Ga$_2$(SeO$_4$)$_3$ (space group R$\bar{3}$) / r²SCAN / in-plane electron effective mass m*$_{ab}$ 0.53 m₀ / effective mass of electrons along the crystallographic c axis 0.53 m₀
RbPb$_2$Ta$_3$O$_{10}$ (space group P4/mmm) / r²SCAN / in-plane electron effective mass m*$_{ab}$ 0.31 m₀
Ba$_6$Ti$_2$Nb$_{10}$Si$_8$O$_{51}$ (space group P1) / r²SCAN / conduction-band effective mass along the [01$\bar{1}$] axis 1.8 m₀ / electron mass 9° off the [1$\bar{1}$$\bar{1}$] direction 46 m₀
C$_{14}$H$_{19}$CrNO$_2$S$_2$ (space group P$\bar{1}$) / r2SCAN+rVV10 / electron mass 22° off the [110] direction 5.4 m₀ / electron mass 9° off the [1$\bar{1}$0] direction 17 m₀ / effective electron mass at 6° to the ab-plane normal 21 m₀
Li$_4$Ta$_3$NbO$_{12}$ (space group R3) / r²SCAN / in-plane electron effective mass m*$_{ab}$ 3.4 m₀ / effective mass of electrons along the crystallographic c axis 1.3 m₀
Y$_7$PtBr$_{12}$ (space group R$\bar{3}$) / r2SCAN+rVV10 / in-plane electron effective mass m*$_{ab}$ 1.5 m₀ / effective mass of electrons along the crystallographic c axis 0.95 m₀
Rb$_4$CeTb$_3$S$_8$ (space group R$\bar{3}$m) / r2SCAN+rVV10 / in-plane electron effective mass m*$_{ab}$ 0.60 m₀ / effective mass of electrons along the crystallographic c axis 0.74 m₀
lautarite Ca(IO3)2 (space group P21/c) / r²SCAN / conduction-band effective mass along the [10$\bar{1}$] axis 2.4 m₀ / electron effective mass along the b axis 3.0 m₀ / electron mass 14° off the [101] direction 3.6 m₀